Computed values

r2SCAN run on a-Al₂O₃/a-InGa₃Zn₂O₈ interface with a nearby oxygen vacancy, interface 1, depth 4.9 Å into a-InGa₃Zn₂O₈, CN(Ga) = 1, CN(In) = 1, CN(Zn) = 1 (remark: one site in one model; one charge is only metastable; the glass itself may hold the carrier; the same calculation in HSE06 missed its lab check) finished: transition level above valence band of amorphous InGa3Zn2O8 (+1/0) = 1.82 eV
r2SCAN run on complex of one oxygen vacancy and 2 hydrogen atoms near the a-HfO₂/a-InGa₃Zn₂O₈ interface, z = 1.4 Å into amorphous InGa₃Zn₂O₈, with z = 0 at interface 1 (remark: one site in one model; one charge is only metastable; the passivant doesn't stay bonded at the defect; includes a wider rearrangement of the stack; the same calculation in HSE06 missed its lab check) finished: transition level above valence band of amorphous InGa3Zn2O8 (+4/+3) = 4.54 eV, transition level above valence band of amorphous InGa3Zn2O8 (+2/+1) = 4.72 eV, transition level above valence band of amorphous InGa3Zn2O8 (+2/0) = 3.18 eV